{"compound": "CrPd₆Ru₂ intermetallic", "space_group": "Immm", "method": "MACE-MPA-0 (machine-learned potential)", "remark": "doubtful: the cell and its end members may not have kept one structure", "CrRu₈–CrPd₈ mixing energy (I4/mmm endmembers as reference) [meV/atom]": 111.2}